* Cs3SmP2S8 (P21/c): r2SCAN+rVV10 Cs 5p orbital occupancy per atom 6.0, Cs 5p-band center vs. VBM (occupied states) -7.61 eV, Sm 5d orbital occupancy per atom 1.8, P 3p orbital occupancy per atom 2.8, S 3p orbital occupancy per atom 4.7, S 3p-band center vs. VBM (occupied states) -2.16 eV